DFT results

BaSr3Sn4O12 (space group Pm) was studied in r²SCAN, where its elastic tensor component C44 equals 89.2 GPa, its elastic tensor component C55 equals 62.2 GPa, its elastic tensor component C66 equals 89.9 GPa, its elastic tensor component C15 equals 1.2 GPa, its elastic tensor component C25 equals 9.0 GPa and its elastic tensor component C35 equals 1.0 GPa.

Within r²SCAN, CaSnF6 (space group R-3) is found to have an elastic tensor component C15 of -3.8 GPa.

Cu3Mo4O12 (space group R-3) was studied in r2SCAN+U, where its elastic tensor component C11 equals 341 GPa, its elastic tensor component C12 equals 148 GPa, its elastic tensor component C13 equals 170 GPa, its elastic tensor component C33 equals 338 GPa, its elastic tensor component C44 equals 127 GPa and its elastic tensor component C14 equals -37.3 GPa.

Rb2Ba3Cu2Sb2S10 (space group C2/m) was studied in r2SCAN+rVV10, where its elastic tensor component C11 equals 54.3 GPa, its elastic tensor component C12 equals 24.8 GPa, its elastic tensor component C13 equals 23.8 GPa, its elastic tensor component C22 equals 56.4 GPa, its elastic tensor component C23 equals 25.7 GPa and its elastic tensor component C33 equals 64.3 GPa.

Within r²SCAN, Ag2In2GeO6 (space group C2/m) is found to have an elastic tensor component C46 of 1.4 GPa.

CuHgSI (space group Pna21) was studied in r2SCAN+rVV10, where its elastic tensor component C11 equals 63.3 GPa, its elastic tensor component C12 equals 34.8 GPa, its elastic tensor component C13 equals 27.0 GPa, its elastic tensor component C22 equals 53.1 GPa, its elastic tensor component C23 equals 28.3 GPa and its elastic tensor component C33 equals 68.9 GPa.

Within r²SCAN, HfZr2Ni4Bi2Sb2 (space group I-42m) is found to have an elastic tensor component C11 of 209 GPa, an elastic tensor component C12 of 65.8 GPa, an elastic tensor component C13 of 63.3 GPa, an elastic tensor component C33 of 200 GPa, an elastic tensor component C44 of 56.7 GPa and an elastic tensor component C66 of 64.9 GPa.

Hf4PdZn3 (space group P4/mmm) was studied in r²SCAN, where its elastic tensor component C11 equals 159 GPa, its elastic tensor component C12 equals 118 GPa, its elastic tensor component C13 equals 120 GPa, its elastic tensor component C33 equals 157 GPa, its elastic tensor component C44 equals 68.1 GPa and its elastic tensor component C66 equals 70.1 GPa.

Sr2TaO3N (space group Cmcm) was studied in r²SCAN, where its elastic tensor component C44 equals 104 GPa, its elastic tensor component C55 equals 65.1 GPa and its elastic tensor component C66 equals 65.5 GPa.

ScZr4 (space group Imma) was studied in r²SCAN, where its elastic tensor component C11 equals 147 GPa, its elastic tensor component C12 equals 40.3 GPa, its elastic tensor component C13 equals 69.3 GPa, its elastic tensor component C22 equals 180 GPa, its elastic tensor component C23 equals 32.0 GPa and its elastic tensor component C33 equals 159 GPa.

Within r²SCAN, Cu4NiSi2S7 (space group P1) is found to have an elastic tensor component C44 of 34.4 GPa, an elastic tensor component C55 of 55.4 GPa, an elastic tensor component C66 of 53.7 GPa, an elastic tensor component C14 of -2.6 GPa, an elastic tensor component C15 of -3.9 GPa and an elastic tensor component C16 of 1.5 GPa.

Within r²SCAN, α-trilithium borate is found to have an elastic tensor component C11 of 105 GPa, an elastic tensor component C12 of 53.1 GPa, an elastic tensor component C13 of 41.8 GPa, an elastic tensor component C22 of 160 GPa, an elastic tensor component C23 of 51.7 GPa and an elastic tensor component C33 of 194 GPa.